HF-induced splitting of Si(OH)₃-NHBH₂ (SiBN model cluster) at its Si–N bond under aqueous conditions (with 3 extra explicit water molecules and 1 M etchant, via an associative route) was studied in ωB97M-V/SMD//B3LYP-D4 (remark: this method missed its lab check), where its Gibbs energy of the reactant complex relative to the separated reactants (25 °C) equals 18.8 kJ/mol, its Gibbs energy of the first transition state relative to the separated reactants (Si-F forms and H transfer, 25 °C) equals 58.2 kJ/mol, its Gibbs energy of the intermediate relative to the separated reactants (adduct, 25 °C) equals 39.3 kJ/mol, its Gibbs energy of the second transition state relative to the separated reactants (Si-N breaks and H transfer, 25 °C) equals 73.4 kJ/mol and its Gibbs energy of the product complex relative to the separated reactants (25 °C) equals -45.1 kJ/mol. the aqueous cleavage of the Si-O bond of Si(NHSiH3)(OSiH3)(OH)-OSiH3 (a cluster model of silicon oxynitride) by water (3 further explicit waters, in pure water, associative path) was studied in ωB97M-V/C-PCM//B3LYP-D4 (remark: this method missed its lab check), where its Gibbs energy of the reactant complex relative to the separated reactants (25 °C) equals 11.7 kJ/mol, its Gibbs energy of the first intermediate relative to the separated reactants (adduct, 25 °C) equals 50.9 kJ/mol, its Gibbs energy of the second intermediate relative to the separated reactants (adduct, 25 °C) equals 91.6 kJ/mol, its Gibbs energy of the third intermediate relative to the separated reactants (adduct, 25 °C) equals 74.7 kJ/mol and its Gibbs energy of the product complex relative to the separated reactants (25 °C) equals 29.4 kJ/mol. Within LC-ωPBE-D3(BJ)/SMD//B3LYP-D4, HBr-induced splitting of TaO(OH)₂-OTaO(OH)₂ (Ta₂O₅ model cluster) at its Ta–O bond under aqueous conditions (microsolvated by 3 additional H2O, c(preassociated etchant) = 1 mol/L, entering ligand first adds to the metal center) (remark: this method missed its lab check; includes the metal's uptake of water; the metal may hold too few waters; forms with a further bridge, which can be much lower, were left out) is found to have a Gibbs energy of the reactant complex relative to the separated reactants (25 °C) of -88.6 kJ/mol, a Gibbs energy of the first transition state relative to the separated reactants (Ta-Br forms, 25 °C) of -43.8 kJ/mol, a Gibbs energy of the intermediate relative to the separated reactants (with the bond whole and a new group other than water on the metal, 25 °C) of -77.4 kJ/mol, a Gibbs energy of the second transition state relative to the separated reactants (Ta-O breaks, 25 °C) of -40.8 kJ/mol and a Gibbs energy of the product complex relative to the separated reactants (25 °C) of -54.7 kJ/mol. the aqueous cleavage of the Si-C bond of Si(CH2SiH3)2F-CH2SiH3 (a cluster model of SiC or SiCO) by F⁻ (3 further explicit waters, etchant at 1 mol/L, associative path) was studied in ωB97M-V/C-PCM//B3LYP-D4 (remark: this method missed its lab check), where its Gibbs energy of the reactant complex relative to the separated reactants (25 °C) equals 40.4 kJ/mol, its Gibbs energy of the first transition state relative to the separated reactants (Si-F forms, 25 °C) equals 44.5 kJ/mol, its Gibbs energy of the intermediate relative to the separated reactants (adduct, 25 °C) equals 34.8 kJ/mol, its Gibbs energy of the second transition state relative to the separated reactants (Si-C breaks and 2 H transfers, 25 °C) equals 153.6 kJ/mol and its Gibbs energy of the product complex relative to the separated reactants (25 °C) equals -60.3 kJ/mol. Within DLPNO-CCSD(T)/CBS//B3LYP-D4 plus ωB97M-V/SMD solvation, the aqueous cleavage of the Si-Si bond of SiH3-SiH3 (a cluster model of silicon) by HF2⁻ with NH4⁺ (1 M pre-complexed etchant, +3 explicit H2O, associative route) (remark: this method missed its lab check) is found to have a Gibbs energy of the reactant complex relative to the separated reactants (25 °C) of 28.1 kJ/mol, a Gibbs energy of the first transition state relative to the separated reactants (Si-F forms, 25 °C) of 92.6 kJ/mol, a Gibbs energy of the intermediate relative to the separated reactants (adduct, 25 °C) of 77.1 kJ/mol, a Gibbs energy of the second transition state relative to the separated reactants (Si-Si breaks and H transfer, 25 °C) of 109.3 kJ/mol and a Gibbs energy of the product complex relative to the separated reactants (25 °C) of -72.0 kJ/mol. Within ωB97M-V/C-PCM//B3LYP-D4, the aqueous cleavage of the Si-H bond of SiH(SiH3)2-H (a cluster model of silicon) by acid hydrolysis with H3O⁺ (direct reaction in 1 M etchant without forming an adduct, 3 extra explicit solvent waters) (remark: this method missed its lab check; probably too high, as the hydronium must stay beside the bond) is found to have a Gibbs energy of the reactant complex relative to the separated reactants (25 °C) of 40.4 kJ/mol, a Gibbs energy of the transition state relative to the separated reactants (Si-O forms, Si-H breaks and 2 H transfers, 25 °C) of 138.7 kJ/mol and a Gibbs energy of the product complex relative to the separated reactants (25 °C) of 1.5 kJ/mol. Within PBE0-D3(BJ)/SMD//B3LYP-D4, the aqueous cleavage of the Si-O bond of Si(OSiH3)3-OH (a cluster model of SiO2) by OH⁻ (with 3 extra explicit water molecules and 1 M etchant, via an associative route) (remark: this method missed its lab check) is found to have a Gibbs energy of the reactant complex relative to the separated reactants (25 °C) of -22.9 kJ/mol, a Gibbs energy of the first transition state relative to the separated reactants (Si-O forms and 2 H transfers, 25 °C) of 52.1 kJ/mol, a Gibbs energy of the intermediate relative to the separated reactants (adduct, 25 °C) of 5.4 kJ/mol, a Gibbs energy of the second transition state relative to the separated reactants (Si-O breaks and 2 H transfers, 25 °C) of 51.6 kJ/mol and a Gibbs energy of the product complex relative to the separated reactants (25 °C) of -24.3 kJ/mol. the aqueous cleavage of the Si-N bond of Si(NHSiH3)2(NH2)-NH2 (a cluster model of silicon nitride) by acid hydrolysis with H3O⁺ (3 further explicit waters, etchant at 1 mol/L, associative path) was studied in ωB97M-V/C-PCM//B3LYP-D4 (remark: this method missed its lab check), where its Gibbs energy of the reactant complex relative to the separated reactants (25 °C) equals -19.9 kJ/mol, its Gibbs energy of the first intermediate relative to the separated reactants (adduct, 25 °C) equals -14.3 kJ/mol, its Gibbs energy of the second intermediate relative to the separated reactants (adduct, 25 °C) equals 0.5 kJ/mol, its Gibbs energy of the third transition state relative to the separated reactants (2 H transfers, 25 °C) equals 1.2 kJ/mol, its Gibbs energy of the third intermediate relative to the separated reactants (adduct, 25 °C) equals -56.8 kJ/mol and its Gibbs energy of the fourth transition state relative to the separated reactants (Si-N breaks, 25 °C) equals -49.4 kJ/mol. Within ωB97M-V/C-PCM//B3LYP-D4, NH₃-assisted hydrolysis of the Si–N bond in the silicon nitride cluster model Si(NHSiH₃)₃-NH₂ in aqueous solution (with 3 extra explicit water molecules and 1 M etchant, via an associative route) (remark: this method missed its lab check) is found to have a Gibbs energy of the reactant complex relative to the separated reactants (25 °C) of 25.8 kJ/mol, a Gibbs energy of the first transition state relative to the separated reactants (Si-O forms and H transfer, 25 °C) of 81.4 kJ/mol, a Gibbs energy of the first intermediate relative to the separated reactants (adduct, 25 °C) of 76.6 kJ/mol, a Gibbs energy of the second transition state relative to the separated reactants (H transfer, 25 °C) of 77.5 kJ/mol, a Gibbs energy of the second intermediate relative to the separated reactants (adduct, 25 °C) of 18.8 kJ/mol and a Gibbs energy of the product complex relative to the separated reactants (25 °C) of -13.9 kJ/mol. Within LC-ωPBE-D3(BJ)/SMD//B3LYP-D4, the aqueous cleavage of the Si-C bond of SiF-CH2 at a corner of the cage Si4(CH2)6, whose other corners bear H (a cluster model of SiC) by HF (with 3 extra explicit water molecules and 1 M etchant, via an associative route) (remark: this method missed its lab check) is found to have a Gibbs energy of the reactant complex relative to the separated reactants (25 °C) of 29.9 kJ/mol, a Gibbs energy of the intermediate relative to the separated reactants (adduct, 25 °C) of 133.8 kJ/mol, a Gibbs energy of the second transition state relative to the separated reactants (Si-C breaks and 2 H transfers, 25 °C) of 185.7 kJ/mol and a Gibbs energy of the product complex relative to the separated reactants (25 °C) of -50.5 kJ/mol. Within PBE0-D3(BJ)/SMD//B3LYP-D4, the aqueous oxidation of the Ge-Si bond of Ge(SiH3)(OH)2-SiH3 (a cluster model of SiGe) by H2O2 (4 further explicit waters, etchant at 1 mol/L, multistep oxidation) (remark: this method missed its lab check) is found to have a Gibbs energy of the reactant complex relative to the separated reactants (25 °C) of 11.2 kJ/mol, a Gibbs energy of the intermediate relative to the separated reactants (with the bond whole, 25 °C) of 68.5 kJ/mol, a Gibbs energy of the second transition state relative to the separated reactants (Ge-O forms, Ge-Si breaks, O-O breaks and 3 H transfers, 25 °C) of 80.3 kJ/mol and a Gibbs energy of the product complex relative to the separated reactants (25 °C) of -426.2 kJ/mol. Within ωB97M-V/C-PCM//B3LYP-D4, F⁻-induced Si–N bond scission in Si(NH₂)₃-NHSi(NH₂)₃ (a cluster representing silicon nitride) in water (with 3 extra explicit water molecules and 1 M etchant, via an associative route) (remark: this method missed its lab check) is found to have a Gibbs energy of the reactant complex relative to the separated reactants (25 °C) of 37.3 kJ/mol, a Gibbs energy of the first transition state relative to the separated reactants (Si-F forms, 25 °C) of 76.3 kJ/mol, a Gibbs energy of the first intermediate relative to the separated reactants (adduct, 25 °C) of 53.7 kJ/mol, a Gibbs energy of the second transition state relative to the separated reactants (H transfer, 25 °C) of 84.3 kJ/mol, a Gibbs energy of the second intermediate relative to the separated reactants (adduct, 25 °C) of 73.4 kJ/mol and a Gibbs energy of the third transition state relative to the separated reactants (Si-N breaks, 25 °C) of 82.5 kJ/mol.